Computed values

With PBEsol, we obtain for the (100) surface of Ag₂CaSe₄Si in I222 (14.1 Å thick film) a VBM depth below vacuum of 5.2 eV.

With HSE06, we obtain for BaYTe2H in P4/mmm a V/N of 31 Å^3/atom.

With PBEsol, we obtain for a V_Ni× center in CuNiPt₂Ti₂Zn₂ in P4̄m2 (relative to the pure elements, supercell of 32 atoms) a formation enthalpy of 0.7 eV.

With SevenNet-0 (machine-learned potential), we obtain for the (101̄0) surface of Zr-Pt-Ni-Zn compound Zr₃PtNi₂Zn₃ in P6̄2m (12.0 Å thick film) a surface formation energy of 1.7 J m⁻².

Calculations on the (101̄0) surface of Sr-Ag-In compound SrAgIn in P6̄2m (13.5 Å thick film) with HISS yield a WF of 2.6 eV.

With r2SCAN+SOC, we obtain for a Mg_Na center (site 1 of 2) in sodium lead cadmium chloride Na₂PbCdCl₆ in R3 (substituted fraction x = 1/8) (remark: doubtful: it includes the strain energy of another functional's geometry) a substitution energy E_sub of 1.1 eV.

With r2SCAN, we obtain for a Sb_Zn center (site 1 of 2) in ordered Cd₀.₂₅Zn₀.₇₅S in P4̄m2 (substituted fraction x = 1/12) a substitution energy E_sub of 3.9 eV.

Calculations on the (010) surface of Pt-Pd compound PtPd₅ in C2/m (16.5 Å thick film) with TM yield a density of states within about 0.2 eV of the Fermi energy of 2.182 states/eV per atom.

Calculations on a two-dimensional crystal of AsAuTe in Pca2₁ (2 ML) with r2SCAN+D3(BJ) yield a conduction band minimum below the vacuum level of 4.2 eV.

With r2SCAN+D3(BJ), we obtain for a N_O center (site 2 of 2) in FNaO₄SZn in C2/c (substituted fraction x = 1/16) a total magnetic moment per cell of 1 Bohr magnetons and a max. atomic spin moment ms of 0.529 Bohr magnetons.

Calculations on the (001) surface of Sc2Zr2N3 in C2/m (10.9 Å film) with r2SCAN yield a density of states within about 0.2 eV of the Fermi energy of 0.528 states/eV per atom.

Calculations on the Fe-Ir-Co compound Fe₂IrCo₅ in I4/mmm with PBEsol+DMFT yield a largest local d moment surviving at long times in the paramagnet of 2.407 Bohr magnetons and a maximum instantaneous local moment of a d shell of 2.681 Bohr magnetons.

Calculations on the Ni-Cu-Al compound Ni₄Cu₃Al in I4/mmm with HSE12s yield a density of states within about 0.2 eV of the Fermi energy of 0.378 states/eV per atom.

Calculations on the (001) surface of In₂S₂Se in C2/c (6.0 Å thick film) with HSE06 yield a VBM depth below vacuum of 6.2 eV.

With HSE03, we obtain for the (112̄0) surface of niobium vanadium carbide NbV₂C₂ in R3̄m (7.5 Å thick film) a computed energy band gap of 0.0 eV.

With HSE06, we obtain for the lead thallium osmium oxide PbTl₂OsO₆ in R3̄ a computed max. energy gap near EF of 0.584 eV and a computed E_gap (HOMO-LUMO) of 0.584 eV.

With r2SCAN+rVV10, we obtain for a neutral B-on-Co antisite in La2Rh3Co2B4 in Fmmm (33-atom cell) a density of states within about 0.4 eV of the Fermi energy of 0.356 states/eV per atom.

Calculations on GeSeSnTe in R3m with PBEsol yield a V/N of 26 Å^3/atom.

With r2SCAN, we obtain for an As_Ge center (site 3 of 5) in CGe₅Si₂ in Pm (substituted fraction x = 1/20) (remark: doubtful: a missing or small moment may come from starting with too little spin, or none) a density of states within about 0.4 eV of the Fermi energy of 0.149 states/eV per atom.

With PBEsol, we obtain for an Oᵢ× center in sodium calcium lutetium hydride NaCaLuH₆ in P6̄ (54-atom simulation cell) a computed max. energy gap near EF of 2.983 eV and a computed E_gap (HOMO-LUMO) of 2.983 eV.

Calculations on a V_Nb× center (site 1 of 2) in platinum titanium niobium sulfide PtTiNb₂S₈ in P3m1 (36-atom simulation cell) with LDA yield a density of states within about 0.4 eV of the Fermi energy of 0.419 states/eV per atom.

With PBEsol+U, we obtain for tetragonal zircon bismuth orthovanadate in I4₁/amd a computed max. energy gap near EF of 2.727 eV and a computed E_gap (HOMO-LUMO) of 2.727 eV.

Calculations on As substituting for Se in Zn3S2Se in P3m1 (1 in 4) with LDA (remark: doubtful: it includes the strain energy of another functional's geometry) yield a substitution energy E_sub of 2.0 eV.

Calculations on the Ru-Co-Cu compound RuCo₄Cu₉ in P6̄m2 with rVV10 yield a density of states within about 0.4 eV of the Fermi energy of 0.811 states/eV per atom, a spin polarization around the Fermi energy of -43.05 % and a max. atomic spin moment ms of 1.490 Bohr magnetons.

With PBEsol, we obtain for Au substituting for Cr in L12 CrPt3 in Pm-3m (25% Au) a density of states within about 0.4 eV of the Fermi energy of 1.143 states/eV per atom, a spin polarization around the Fermi energy of 45.64 %, a total magnetic moment per cell of 6.901 Bohr magnetons and a max. atomic spin moment ms of 2.522 Bohr magnetons.

Calculations on a V_Ag× center (site 1 of 2) in silver manganese aluminum sulfide Ag₂MnAlS₄ in I4̄ (32-atom simulation cell) with r2SCAN yield a spin polarization around the Fermi energy of 90.39 %, a total magnetic moment per cell of 15 Bohr magnetons and a max. atomic spin moment ms of 4.044 Bohr magnetons.

Calculations on the lutetium scandium germanide LuScGe₂ in Pm with PET-OMat-S (machine-learned potential) yield a K0 of 85 GPa.

Calculations on the vanadium cadmium chloride V₂CdCl₆ in C2/m with r2SCAN+rVV10 (remark: not the ground state) yield a net magnetic moment μ of 0.7 Bohr magnetons per atom.

Calculations on the (110) surface of V-Ni compound V₃Ni₂ in I4/mmm (5.3 Å thick film) with BLYP yield a density of states within about 0.2 eV of the Fermi energy of 1.335 states/eV per atom.

With r2SCAN, we obtain for the (100) surface of Fe-Pd-Ni compound Fe₂Pd₃Ni in C2/m (15.8 Å thick film) a surface formation energy of 1.8 J m⁻².

Calculations on the (112̄0) surface of Cd₂S₃SeZn₂ in R3m (10.0 Å thick film) with r2SCAN yield a VBM depth below vacuum of 6.1 eV.

With PBEsol, we obtain for the (100) surface of Ca-Mg-Y compound Ca₂Mg₅Y in I4/mmm (10.7 Å thick film) a density of states within about 0.2 eV of the Fermi energy of 0.786 states/eV per atom.